Compound & Symmetry & System & Method & Shortest C-Cu distance [Å] \\
\hline
Cu & Fm-3m & Ag-C pair (Ag on Cu's site and interstitial C), 108-site supercell, 3.06 Å apart, sharing 3 host neighbours, C beside 6 Cu & r²SCAN & 1.91 \\